First-principles data

Compound  Symmetry  Functional  Result
triclinic BaCu₂P₂Se₆  #2  r²SCAN+rVV10 shifted to the HSE06 gap  refractive index at 589 nm (at 49° from c) 2.74; refractive index at 589 nm (at 31° from a) 2.91; refractive index at 589 nm (at 32° from b) 3.45
monoclinic C₁₉H₁₉FeN  #4  r²SCAN+rVV10 shifted to the HSE06 gap  refractive index at 589 nm (along b) 1.75; refractive index at 589 nm (at 33° from a) 1.75; refractive index at 589 nm (at 30° from c) 1.88
orthorhombic C₇H₈OS₂  #29  r²SCAN+rVV10 shifted to the HSE06 gap  refractive index at 589 nm (along a) 1.89; refractive index at 589 nm (along b) 1.98; refractive index at 589 nm (along c) 2.02
orthorhombic NaVOF₄·H₂O  #33  r²SCAN shifted to the HSE06 gap  refractive index at 589 nm (along a) 1.63; refractive index at 589 nm (along b) 1.62; refractive index at 589 nm (along c) 1.59